HSE06 predicts that Ga4AlP5 (Imm2) has a computed band gap of 2.30 eV.

LAK predicts that GaAlY6Se4 (C2/m, no. 12) (remark: doubtful: it includes the strain energy of another functional's geometry) has an energy of mixing from Y3GaSe2 and Y3AlSe2 in the Immm structure of 1.081 meV/atom.

vdW-DF-cx predicts that PtRhB2 (I-4m2) (at 4.5 GPa) has a volume of 13.1 Å³ per atom.

r2SCAN gives Ru2AlSi (Fm-3m) (-0.5% uniaxial strain along [110]) a lowest optical phonon at the zone centre (negative if imaginary) of 207.0 cm⁻¹.

PBEsol gives Rh3BaB2 (P6/mmm, no. 191) ((0001) plane strained biaxially by +2%) (remark: without LO-TO splitting) a highest zone-center phonon of 544 cm⁻¹.

MACE-MPA-0 (machine-learned potential) predicts that YTi2TaO8 (I-4m2) has a volume of 12.7 Å³ per atom.

r2SCAN gives TaAl5 (Cm) a density of states within about 0.2 eV of the Fermi level of 0.340 states/eV per atom, a Drude plasma energy (mean over directions) of 5.905 eV and a resistivity times mean free path, ρλ (mean over directions) of 11.91 10⁻¹⁶ Ω m².

r2SCAN predicts that ilmenite-type PbCaO3 has a density of 6.783 g/cm³, a mean distance to the nearest neighbour of 2.183 Å, a lattice constant a of 5.711 Å, a lattice constant c of 15.36 Å and a mean distance from the Pb site to its 6 nearest neighbours of 2.201 Å.

LDA gives Al3In2P4As (R3m, no. 160) a volume of 22.4 Å³ per atom.

r2SCAN gives PtRuHfMg (F-43m, no. 216) a density of states within about 0.2 eV of the Fermi level of 0.113 states/eV per atom and a resistivity times mean free path, ρλ (mean over directions) of 66.12 10⁻¹⁶ Ω m².

SevenNet-0 (machine-learned potential) gives Cu2PtTi (Cmcm, no. 63) a volume of 13.9 Å³ per atom.

PBEsol gives InPd3 (Pmmn, no. 59) a density of states within about 0.2 eV of the Fermi level of 0.413 states/eV per atom, a shear modulus (Hill average) of 47.26 GPa, a Young's modulus (Hill average) of 129.9 GPa, a Poisson's ratio (Hill average) of 0.375, a longitudinal speed of sound in a polycrystal of 4.526 km/s and a transverse speed of sound in a polycrystal of 2.026 km/s.

MACE-MPA-0 (machine-learned potential) predicts that Sr2MgAl2In (Cm) has a bulk modulus of 36 GPa.

BEEF-vdW predicts that AuS2Br (C222_1, no. 20) has a lowest optical phonon at the zone centre (negative if imaginary) of 29.84 cm⁻¹.

rev-vdW-DF2 gives PdO2 (P6_3mc, no. 186) (remark: doubtful: two programs disagree under rev-vdW-DF2) a hole mass (harmonic mean over directions) of 4.040 m_e.

SCAN+rVV10 gives Hg2Zn3SSe4 (R3m) (remark: doubtful: it includes the strain energy of another functional's geometry) a formation energy of -0.52 eV per atom.